Computed values

| crystal | symmetry | system | method | remark | mean atomic volume [Å3/atom] |
|---|---|---|---|---|---|
| AgCu2S2O10 | C2/m | at 7.5 GPa | PET-OMAD-S (machine-learned potential) | doubtful: a label or description may not fit the structure that was computed | 11 |